PBE+U predicts that AgCr7O12 in Im-3, cubic has a volume per atom of 10.4 Å^3/atom.

LDA gives Hf5N6Zr in C2/m, monoclinic a density of electronic states g(E) within roughly 0.4 eV on either side of the Fermi level of 0.294 states/eV per atom.